compound  symmetry  case  theory  result
Al6AuBa  P4/mmm, #123  -  rSCAN  mean density of states in a window of roughly ±0.2 eV centred on E_F 0.248 states/eV per atom
CeTeH  P63/mmc, #194  -  MGGAC  mean density of states in a window of roughly ±0.2 eV centred on E_F 1.899 states/eV per atom; spin polarisation of the electronic states near the Fermi level 100 %; maximum spin magnetic moment on a single atom 1.008 μ_B
AlIn4N4As  Imm2, #44  -  HSE06  mean density of states in a window of roughly ±0.2 eV centred on E_F 0.077 states/eV per atom
Ga4Pt2ZrHf  Amm2, #38  at 16 GPa  r2SCAN+rVV10  mean density of states in a window of roughly ±0.2 eV centred on E_F 0.297 states/eV per atom